Calculated properties

At the PBEsol level, a Hf$_{2}$CrN$_{3}$(001) slab (I4/mmm, #139) (6.6-Å-thick slab) shows a workfunction of 2.5 eV.

At the SCAN+rVV10 level, Ce$_{2}$YCd$_{9}$ (Immm, #71) (remark: doubtful: it includes the strain energy of another functional's geometry) shows a formation enthalpy of -0.3 eV atom⁻¹.

At the HSE06 level, N substituting for S (site 7 of 7) in MgZn$_{6}$S$_{7}$ (R3m, #160) (on 1 of 21 sublattice sites) shows a theoretical largest energy gap near the Fermi level of 3.272 eV and a theoretical ε(lowest unoccupied) − ε(highest occupied) of 0.000 eV.

According to EV93, Li substituting for Ni in Fe2Co3Pt2Ni (C2) (1 in 4) has an average DOS within approximately ±0.4 eV of the Fermi level of 0.852 states/eV per atom, a spin polarisation near the Fermi level of -57.17 %, a total magnetization of the cell of 48.04 μB and a maximum local spin moment of 2.905 μB.

According to SevenNet-0 (machine-learned potential), Al$_{5}$PSb$_{4}$ (I$\bar{4}$, #82) has a G$_{H}$ of 19.21 GPa, a VRH Young's modulus of 51.72 GPa, an elastic tensor component C$_{11}$ of 78.17 GPa, an elastic tensor component C$_{12}$ of 41.77 GPa, an elastic tensor component C$_{13}$ of 47.09 GPa and an elastic tensor component C$_{33}$ of 75.71 GPa.

At the HISS level, a La$_{6}$In$_{2}$N(111) slab (Fm$\bar{3}$m, #225) (17.5-Å-thick slab) shows a workfunction of 3.1 eV.

At the r2SCAN level, Zn substituting for Ga (site 1 of 3) in Ca$_{2}$Pt$_{3}$InGa$_{4}$ (C222, #21) (on 1 of 12 sublattice sites) shows an average DOS within approximately ±0.4 eV of the Fermi level of 0.421 states/eV per atom.

At the vdW-DF-cx level, Ba$_{2}$SbAs (Cm, #8) shows an average DOS within approximately ±0.4 eV of the Fermi level of 0.233 states/eV per atom.